Formula  Symmetry  Method  V/N [Å³/atom]
Mo3Ru3AgAl  Pmm2  r²SCAN+rVV10  15
cubic Al$_{5}$CuSe$_{8}$  F-43m  PET-OMat-S (machine-learned potential)  21
orthorhombic Ag$_{2}$Cu$_{3}$Sn  Amm2  PET-OMAD-S (machine-learned potential)  15
tetragonal O$_{2}$TeY$_{2}$  I4/mmm  MACE-MPA-0 (machine-learned potential)  19